amorphous In-Ga-Zn oxide (In:Ga:Zn = 3:1:2), O atom (bonded to 2 In, 1 Ga and 1 Zn; 3.43 Å from the defect) at an O vacancy (charge +2; the missing O was bonded to 4 In; nearest metals In at 2.3 Å, In at 2.4 Å, In at 2.5 Å, In at 2.6 Å and Ga at 3.5 Å) / r²SCAN (remark: not checked against measurements; a learned potential made the glass; without the cell's charged background, about 0.2 eV higher per unit of positive charge; with the core hole its sign may differ) / initial-state O 1s binding-energy shift (relative to its element's mean in the defect-free film) 0.84 eV / initial-state O 1s binding-energy shift (relative to the same atom without the defect) 0.18 eV
amorphous ternary oxide containing gallium and zinc in a mole ratio of 5 to 1, O atom (bonded to 2 Ga and 1 Zn; 3.14 Å from the defect) at an O vacancy (charge 0; the missing O was bonded to 3 Ga; nearest metals Ga at 1.6 Å, Ga at 1.6 Å, Ga at 2.9 Å, Zn at 3.7 Å and Ga at 3.7 Å) / r²SCAN (remark: not checked against measurements; a learned potential made the glass; with the core hole its sign may differ) / initial-state O 1s binding-energy shift (relative to its element's mean in the defect-free film) -0.20 eV / initial-state O 1s binding-energy shift (relative to the same atom without the defect) -0.50 eV
amorphous ternary oxide containing indium and zinc in a mole ratio of 1 to 2, O atom (bonded to 3 In and 1 Zn; 3.00 Å from the defect) at an O vacancy holding two H (charge 0; as two H on metals; the missing O was bonded to 1 In and 3 Zn; nearest metals Zn at 1.8 Å, In at 1.8 Å, Zn at 2.2 Å, Zn at 2.7 Å and In at 3.2 Å) / r²SCAN (remark: not checked against measurements; a learned potential made the glass; with the core hole its sign may differ) / initial-state O 1s binding-energy shift (relative to its element's mean in the defect-free film) -0.04 eV / initial-state O 1s binding-energy shift (relative to the same atom without the defect) -0.26 eV
amorphous ternary oxide containing indium and gallium in a mole ratio of 1 to 5, O atom (bonded to 2 In and 2 Ga; 4.00 Å from the defect) at an O vacancy holding one H (charge -1; as H on metal; the missing O was bonded to 4 Ga; nearest metals Ga at 1.4 Å, Ga at 1.8 Å, Ga at 2.3 Å, Ga at 2.5 Å and Ga at 3.3 Å) / r²SCAN (remark: not checked against measurements; a learned potential made the glass; it may ionize in a larger cell; metals trap two of the electrons, and in HSE06 such forms are almost never as stable as charge +1; without the cell's charged background, about 0.2 eV higher per unit of positive charge; with the core hole its sign may differ) / initial-state O 1s binding-energy shift (relative to its element's mean in the defect-free film) 0.40 eV / initial-state O 1s binding-energy shift (relative to the same atom without the defect) 0.08 eV
In-Ga-Zn oxide (amorphous, 2:1:3 metal atomic ratio), O atom (bonded to 2 In, 1 Ga and 1 Zn; 3.74 Å from the defect) at interstitial H (charge -1; as H on metal; nearest metals In at 1.9 Å, In at 2.0 Å, In at 3.0 Å, Zn at 3.5 Å and Zn at 3.6 Å) / r²SCAN (remark: not checked against measurements; a learned potential made the glass; usually not the lowest form at this charge; includes a lasting rearrangement of the glass; without the cell's charged background, about 0.2 eV higher per unit of positive charge; with the core hole its sign may differ) / initial-state O 1s binding-energy shift (relative to its element's mean in the defect-free film) 0.05 eV / initial-state O 1s binding-energy shift (relative to the same atom without the defect) 0.06 eV
In-Ga-Zn oxide (amorphous, 1:3:6 metal atomic ratio), O atom (bonded to 1 Ga and 2 Zn; 3.19 Å from the defect) at an O vacancy holding one H (charge +1; as H on metal; the missing O was bonded to 1 Ga and 2 Zn; nearest metals Zn at 1.8 Å, Ga at 1.8 Å, Ga at 2.8 Å, Zn at 2.9 Å and Zn at 3.4 Å) / r²SCAN (remark: not checked against measurements; a learned potential made the glass; without the cell's charged background, about 0.2 eV higher per unit of positive charge; with the core hole its sign may differ) / initial-state O 1s binding-energy shift (relative to its element's mean in the defect-free film) -0.36 eV / initial-state O 1s binding-energy shift (relative to the same atom without the defect) 0.08 eV
amorphous ternary oxide containing indium and gallium in a mole ratio of 2 to 1, O atom (bonded to 2 In and 2 Ga; 3.50 Å from the defect) at interstitial H (charge -1; as a hydroxyl; nearest metals Ga at 2.5 Å, In at 2.7 Å, In at 2.8 Å, In at 3.0 Å and In at 3.1 Å) / r²SCAN (remark: not checked against measurements; a learned potential made the glass; it may ionize in a larger cell; metals trap two of the electrons, and in HSE06 such forms are almost never as stable as charge +1; includes a lasting rearrangement of the glass; without the cell's charged background, about 0.2 eV higher per unit of positive charge; with the core hole its sign may differ) / initial-state O 1s binding-energy shift (relative to its element's mean in the defect-free film) -0.38 eV / initial-state O 1s binding-energy shift (relative to the same atom without the defect) -0.26 eV
amorphous ternary oxide containing indium and gallium in a mole ratio of 1 to 2, O atom (bonded to 1 In and 2 Ga; 2.87 Å from the defect) at an O vacancy with one H 3.6 Å away (charge -1; as H on metal; the missing O was bonded to 1 In and 2 Ga; the metals nearest to the vacant site are In at 1.5 Å, Ga at 1.7 Å, In at 2.5 Å, Ga at 3.0 Å and Ga at 3.3 Å) / r²SCAN (remark: not checked against measurements; a learned potential made the glass; metals trap two of the electrons, and in HSE06 such forms are almost never as stable as charge +1; without the cell's charged background, about 0.2 eV higher per unit of positive charge; with the core hole its sign may differ) / initial-state O 1s binding-energy shift (relative to its element's mean in the defect-free film) -0.52 eV / initial-state O 1s binding-energy shift (relative to the same atom without the defect) 0.04 eV
amorphous ternary oxide containing gallium and zinc in a mole ratio of 2 to 1, O atom (bonded to 1 Ga and 2 Zn; 3.09 Å from the defect) at an O vacancy (charge 0; the missing O was bonded to 2 Ga and 2 Zn; nearest metals Zn at 1.6 Å, Zn at 1.6 Å, Ga at 1.9 Å, Ga at 2.5 Å and Ga at 3.5 Å) / r²SCAN (remark: not checked against measurements; a learned potential made the glass; with the core hole its sign may differ) / initial-state O 1s binding-energy shift (relative to its element's mean in the defect-free film) -0.54 eV / initial-state O 1s binding-energy shift (relative to the same atom without the defect) 0.16 eV
amorphous Ga-Zn oxide (Ga:Zn = 1:2), O atom (bonded to 4 Zn; 3.17 Å from the defect) at an O vacancy (charge +2; the missing O was bonded to 1 Ga and 3 Zn; nearest metals Zn at 2.1 Å, Zn at 2.3 Å, Zn at 2.5 Å, Ga at 3.1 Å and Zn at 3.3 Å) / r²SCAN (remark: not checked against measurements; a learned potential made the glass; includes a lasting rearrangement of the glass; without the cell's charged background, about 0.2 eV higher per unit of positive charge; with the core hole its sign may differ) / initial-state O 1s binding-energy shift (relative to its element's mean in the defect-free film) -0.07 eV / initial-state O 1s binding-energy shift (relative to the same atom without the defect) 0.53 eV
In-Ga-Zn oxide (amorphous, 10:1:1 metal atomic ratio), O atom (bonded to 3 In and 1 Ga; 3.62 Å from the defect) at an O vacancy with one H 3.3 Å away (charge -1; as H on metal; the missing O was bonded to 2 Ga and 1 Zn; the metals nearest to the vacant site are Ga at 1.6 Å, In at 2.0 Å, Ga at 2.2 Å, Zn at 3.3 Å and In at 3.7 Å) / r²SCAN (remark: not checked against measurements; a learned potential made the glass; it may ionize in a larger cell; metals trap two of the electrons, and in HSE06 such forms are almost never as stable as charge +1; includes a lasting rearrangement of the glass; without the cell's charged background, about 0.2 eV higher per unit of positive charge; with the core hole its sign may differ) / initial-state O 1s binding-energy shift (relative to its element's mean in the defect-free film) -0.59 eV / initial-state O 1s binding-energy shift (relative to the same atom without the defect) -0.40 eV
amorphous In-Ga-Zn oxide (In:Ga:Zn = 1:3:2), O atom (bonded to 1 In, 2 Ga and 1 Zn; 3.02 Å from the defect) at interstitial H (charge +1; as a hydroxyl; nearest metals Zn at 2.5 Å, Zn at 2.5 Å, In at 2.6 Å, In at 2.7 Å and In at 2.8 Å) / r²SCAN (remark: not checked against measurements; a learned potential made the glass; without the cell's charged background, about 0.2 eV higher per unit of positive charge; with the core hole its sign may differ) / initial-state O 1s binding-energy shift (relative to its element's mean in the defect-free film) 0.29 eV / initial-state O 1s binding-energy shift (relative to the same atom without the defect) 0.14 eV
amorphous InGaZnO4 (cooled at 3 K/ps), O atom (bonded to 2 Ga and 1 Zn; 3.37 Å from the defect) at an O vacancy (charge +2; the missing O was bonded to 1 Ga and 2 Zn; nearest metals Zn at 2.2 Å, Ga at 2.7 Å, Zn at 2.8 Å, Zn at 3.0 Å and Ga at 3.5 Å) / r²SCAN (remark: not checked against measurements; a learned potential made the glass; includes a lasting rearrangement of the glass; without the cell's charged background, about 0.2 eV higher per unit of positive charge; with the core hole its sign may differ) / initial-state O 1s binding-energy shift (relative to its element's mean in the defect-free film) -0.16 eV / initial-state O 1s binding-energy shift (relative to the same atom without the defect) -0.29 eV
amorphous In-Ga-Zn oxide (In:Ga:Zn = 3:2:1), O atom (bonded to 2 In and 1 Ga; 3.16 Å from the defect) at an O vacancy holding one H (charge +1; as H on metal; the missing O was bonded to 3 In and 1 Ga; nearest metals In at 2.1 Å, In at 2.3 Å, In at 2.3 Å, Ga at 2.4 Å and Ga at 3.7 Å) / r²SCAN (remark: not checked against measurements; a learned potential made the glass; without the cell's charged background, about 0.2 eV higher per unit of positive charge; with the core hole its sign may differ) / initial-state O 1s binding-energy shift (relative to its element's mean in the defect-free film) -0.47 eV / initial-state O 1s binding-energy shift (relative to the same atom without the defect) 0.15 eV
amorphous ternary oxide containing gallium and zinc in a mole ratio of 1 to 5, O atom (bonded to 1 Ga and 3 Zn; 2.61 Å from the defect) at an O vacancy (charge +2; the missing O was bonded to 5 Zn; nearest metals Zn at 2.3 Å, Zn at 2.3 Å, Zn at 2.4 Å, Zn at 2.6 Å and Zn at 2.7 Å) / r²SCAN (remark: not checked against measurements; a learned potential made the glass; includes a lasting rearrangement of the glass; without the cell's charged background, about 0.2 eV higher per unit of positive charge; with the core hole its sign may differ) / initial-state O 1s binding-energy shift (relative to its element's mean in the defect-free film) 0.45 eV / initial-state O 1s binding-energy shift (relative to the same atom without the defect) 0.04 eV
amorphous In-Ga-Zn oxide (In:Ga:Zn = 1:1:2), O atom (bonded to 1 In and 3 Zn; 2.50 Å from the defect) at interstitial H (charge -1; as H on metal; nearest metals Zn at 1.8 Å, Zn at 1.8 Å, Zn at 2.5 Å, Zn at 2.7 Å and In at 3.0 Å) / r²SCAN (remark: not checked against measurements; a learned potential made the glass; usually not the lowest form at this charge; without the cell's charged background, about 0.2 eV higher per unit of positive charge; with the core hole its sign may differ) / initial-state O 1s binding-energy shift (relative to its element's mean in the defect-free film) 0.21 eV / initial-state O 1s binding-energy shift (relative to the same atom without the defect) -0.32 eV
amorphous In-Ga-Zn oxide (In:Ga:Zn = 5:1:6), O atom (neighbours In at 2.03 Å (which has 5 O), In at 2.06 Å (5 O), In at 2.10 Å (5 O); 2.82 Å from the defect) at an O vacancy holding one H (charge +1; as H on metal; the missing O was bonded to 3 In; nearest metals In at 2.1 Å, In at 2.3 Å, In at 2.5 Å, Zn at 3.4 Å and In at 3.5 Å) / r²SCAN (remark: not checked against measurements; a learned potential made the glass; without the cell's charged background, about 0.2 eV higher per unit of positive charge; with the core hole its sign may differ) / initial-state O 1s binding-energy shift (relative to its element's mean in the defect-free film) -0.14 eV / initial-state O 1s binding-energy shift (relative to the same atom without the defect) 0.54 eV
In-Ga-Zn oxide (amorphous, 1:4:1 metal atomic ratio), O atom (bonded to 1 In and 2 Ga; 3.48 Å from the defect) at an O vacancy holding one H (charge +1; as H on metal; the missing O was bonded to 1 In and 2 Ga; nearest metals Ga at 2.0 Å, In at 2.1 Å, Ga at 2.2 Å, Ga at 3.1 Å and In at 3.6 Å) / r²SCAN (remark: not checked against measurements; a learned potential made the glass; without the cell's charged background, about 0.2 eV higher per unit of positive charge; with the core hole its sign may differ) / initial-state O 1s binding-energy shift (relative to its element's mean in the defect-free film) -0.20 eV / initial-state O 1s binding-energy shift (relative to the same atom without the defect) -0.06 eV
In-Ga-Zn oxide (amorphous, 3:1:1 metal atomic ratio), O atom (bonded to 4 In; 2.91 Å from the defect) at an O vacancy with one H 3.9 Å away (charge +1; as H on metal; the missing O was bonded to 1 In and 3 Zn; the metals nearest to the vacant site are Zn at 2.0 Å, Zn at 2.1 Å, Zn at 2.4 Å, In at 2.5 Å and In at 3.0 Å) / r²SCAN (remark: not checked against measurements; a learned potential made the glass; without the cell's charged background, about 0.2 eV higher per unit of positive charge; with the core hole its sign may differ) / initial-state O 1s binding-energy shift (relative to its element's mean in the defect-free film) 0.54 eV / initial-state O 1s binding-energy shift (relative to the same atom without the defect) 0.04 eV
In-Ga-Zn oxide (amorphous, 4:1:1 metal atomic ratio), O atom (bonded to 2 In and 1 Ga; to 3 In and 1 Ga without the defect; 2.63 Å from the defect) at interstitial H (charge -1; as a hydroxyl; nearest metals In at 2.6 Å, In at 2.7 Å, In at 2.8 Å, Zn at 3.2 Å and In at 3.2 Å) / r²SCAN (remark: not checked against measurements; a learned potential made the glass; it may ionize in a larger cell; metals trap two of the electrons, and in HSE06 such forms are almost never as stable as charge +1; without the cell's charged background, about 0.2 eV higher per unit of positive charge; with the core hole its sign may differ) / initial-state O 1s binding-energy shift (relative to its element's mean in the defect-free film) -0.01 eV / initial-state O 1s binding-energy shift (relative to the same atom without the defect) -0.55 eV
In-Ga-Zn oxide (amorphous, 2:3:1 metal atomic ratio), O atom (bonded to 1 In and 2 Ga; 3.58 Å from the defect) at interstitial H (charge -1; as a hydroxyl; nearest metals Ga at 2.4 Å, Ga at 2.5 Å, In at 2.6 Å, Ga at 2.7 Å and In at 2.9 Å) / r²SCAN (remark: not checked against measurements; a learned potential made the glass; it may ionize in a larger cell; metals trap two of the electrons, and in HSE06 such forms are almost never as stable as charge +1; without the cell's charged background, about 0.2 eV higher per unit of positive charge; with the core hole its sign may differ) / initial-state O 1s binding-energy shift (relative to its element's mean in the defect-free film) -0.59 eV / initial-state O 1s binding-energy shift (relative to the same atom without the defect) -0.06 eV
In-Ga-Zn oxide (amorphous, 5:1:3 metal atomic ratio), O atom (bonded to 2 In, 1 Ga and 1 Zn; 2.95 Å from the defect) at an O vacancy holding two H (charge +2; as one H on metal and a hydroxyl; the missing O was bonded to 2 In, 1 Ga and 1 Zn; nearest metals In at 2.2 Å, Zn at 2.2 Å, In at 2.3 Å, Ga at 2.3 Å and In at 3.4 Å) / r²SCAN (remark: not checked against measurements; a learned potential made the glass; without the cell's charged background, about 0.2 eV higher per unit of positive charge; with the core hole its sign may differ) / initial-state O 1s binding-energy shift (relative to its element's mean in the defect-free film) 0.39 eV / initial-state O 1s binding-energy shift (relative to the same atom without the defect) 0.34 eV
am-Ga2O3, O atom (bonded to 3 Ga; 2.41 Å from the defect) at interstitial H (charge +1; as a hydroxyl; nearest metals Ga at 2.3 Å, Ga at 2.6 Å, Ga at 2.7 Å, Ga at 2.7 Å and Ga at 2.9 Å) / r²SCAN (remark: not checked against measurements; a learned potential made the glass; without the cell's charged background, about 0.2 eV higher per unit of positive charge; with the core hole its sign may differ) / initial-state O 1s binding-energy shift (relative to its element's mean in the defect-free film) -0.43 eV / initial-state O 1s binding-energy shift (relative to the same atom without the defect) 0.20 eV
amorphous ternary oxide containing indium and zinc in a mole ratio of 5 to 1, O atom (bonded to 3 In; 3.93 Å from the defect) at an O vacancy (charge +2; the missing O was bonded to 4 In; nearest metals In at 2.0 Å, In at 2.5 Å, In at 2.9 Å, In at 3.0 Å and Zn at 3.2 Å) / r²SCAN (remark: not checked against measurements; a learned potential made the glass; includes a lasting rearrangement of the glass; without the cell's charged background, about 0.2 eV higher per unit of positive charge; with the core hole its sign may differ) / initial-state O 1s binding-energy shift (relative to its element's mean in the defect-free film) -0.01 eV / initial-state O 1s binding-energy shift (relative to the same atom without the defect) -0.45 eV
amorphous ternary oxide containing indium and gallium in a mole ratio of 1 to 1, O atom (bonded to 1 In and 3 Ga; 2.91 Å from the defect) at an O vacancy holding one H (charge -1; as H on metal; the missing O was bonded to 2 In and 2 Ga; nearest metals Ga at 2.3 Å, In at 2.3 Å, Ga at 2.5 Å, In at 2.7 Å and Ga at 2.8 Å) / r²SCAN (remark: not checked against measurements; a learned potential made the glass; it may ionize in a larger cell; metals trap two of the electrons, and in HSE06 such forms are almost never as stable as charge +1; without the cell's charged background, about 0.2 eV higher per unit of positive charge; with the core hole its sign may differ) / initial-state O 1s binding-energy shift (relative to its element's mean in the defect-free film) 0.84 eV / initial-state O 1s binding-energy shift (relative to the same atom without the defect) 0.20 eV
amorphous ternary oxide containing indium and zinc in a mole ratio of 1 to 1, O atom (bonded to 2 In and 2 Zn; 2.79 Å from the defect) at interstitial H (charge -1; as H on metal; nearest metals Zn at 1.7 Å, Zn at 1.7 Å, Zn at 2.1 Å, In at 3.4 Å and Zn at 3.5 Å) / r²SCAN (remark: not checked against measurements; a learned potential made the glass; usually not the lowest form at this charge; includes a lasting rearrangement of the glass; without the cell's charged background, about 0.2 eV higher per unit of positive charge; with the core hole its sign may differ) / initial-state O 1s binding-energy shift (relative to its element's mean in the defect-free film) 0.38 eV / initial-state O 1s binding-energy shift (relative to the same atom without the defect) 0.07 eV
amorphous Ga-Zn oxide (Ga:Zn = 1:1), O atom (bonded to 2 Ga and 2 Zn; 3.31 Å from the defect) at interstitial H (charge +1; as a hydroxyl; nearest metals Zn at 2.3 Å, Ga at 2.6 Å, Ga at 2.6 Å, Zn at 2.6 Å and Zn at 2.7 Å) / r²SCAN (remark: not checked against measurements; a learned potential made the glass; without the cell's charged background, about 0.2 eV higher per unit of positive charge; with the core hole its sign may differ) / initial-state O 1s binding-energy shift (relative to its element's mean in the defect-free film) 0.65 eV / initial-state O 1s binding-energy shift (relative to the same atom without the defect) 0.14 eV
In-Ga-Zn oxide (amorphous, 1:1:4 metal atomic ratio), O atom (of a hydroxyl; neighbours Zn at 2.04 Å (which has 4 O), Ga at 2.07 Å (5 O), Zn at 2.31 Å (4 O); H at 0.988 Å; 0.99 Å from the defect) at interstitial H (charge -1; as a hydroxyl; nearest metals Zn at 2.4 Å, Ga at 2.6 Å, Zn at 2.6 Å, Ga at 2.7 Å and Zn at 2.8 Å) / r²SCAN (remark: not checked against measurements; a learned potential made the glass; the structure isn't a minimum in HSE06; it may ionize in a larger cell; metals trap two of the electrons, and in HSE06 such forms are almost never as stable as charge +1; includes a lasting rearrangement of the glass; without the cell's charged background, about 0.2 eV higher per unit of positive charge; with the core hole its sign may differ) / initial-state O 1s binding-energy shift (relative to its element's mean in the defect-free film) 0.09 eV / initial-state O 1s binding-energy shift (relative to the same atom without the defect) 0.17 eV
am-In2O3, O atom (bonded to 3 In; 3.90 Å from the defect) at two interstitial H from a split H2 (charge 0; as one H on metal and a hydroxyl; the metals nearest to either H are In at 1.7 Å, In at 2.7 Å, In at 2.8 Å, In at 2.9 Å and In at 3.2 Å) / r²SCAN (remark: not checked against measurements; a learned potential made the glass; includes a lasting rearrangement of the glass; with the core hole its sign may differ) / initial-state O 1s binding-energy shift (relative to its element's mean in the defect-free film) -0.22 eV / initial-state O 1s binding-energy shift (relative to the same atom without the defect) -0.04 eV
amorphous In-Ga oxide (In:Ga = 3:1), O vacancy holding one H (charge +1) / r²SCAN (remark: not checked against measurements; a learned potential made the glass; without the cell's charged background, about 0.2 eV higher per unit of positive charge; with the core hole its sign may differ; some sites aren't minima in HSE06; some sites include a lasting rearrangement of the glass) / initial-state O 1s binding-energy shift (averaged over the O within 4 Å of the defect, relative to the same atoms without it, mean over 24 sites) 0.10 eV / initial-state O 1s binding-energy shift (averaged over the O within 4 Å of the defect, relative to the same atoms without it, lowest of 24 sites) -0.03 eV / initial-state O 1s binding-energy shift (averaged over the O within 4 Å of the defect, relative to the same atoms without it, highest of 24 sites) 0.24 eV
amorphous ternary oxide containing indium and zinc in a mole ratio of 1 to 5, O atom (bonded to 1 In and 3 Zn; 2.86 Å from the defect) at an O vacancy holding two H (charge +2; as one H on metal and a hydroxyl; the missing O was bonded to 2 In and 2 Zn; nearest metals Zn at 1.8 Å, In at 2.4 Å, In at 2.4 Å, Zn at 2.8 Å and Zn at 3.6 Å) / r²SCAN (remark: not checked against measurements; a learned potential made the glass; without the cell's charged background, about 0.2 eV higher per unit of positive charge; with the core hole its sign may differ) / initial-state O 1s binding-energy shift (relative to its element's mean in the defect-free film) 0.31 eV / initial-state O 1s binding-energy shift (relative to the same atom without the defect) 0.16 eV
amorphous In-Zn oxide (In:Zn = 2:1), O atom (bonded to 2 In and 2 Zn; 3.44 Å from the defect) at an O vacancy holding one H (charge +1; as H on metal; the missing O was bonded to 3 In; nearest metals In at 2.1 Å, In at 2.2 Å, In at 2.5 Å, Zn at 3.1 Å and Zn at 3.1 Å) / r²SCAN (remark: not checked against measurements; a learned potential made the glass; without the cell's charged background, about 0.2 eV higher per unit of positive charge; with the core hole its sign may differ) / initial-state O 1s binding-energy shift (relative to its element's mean in the defect-free film) 0.29 eV / initial-state O 1s binding-energy shift (relative to the same atom without the defect) 0.06 eV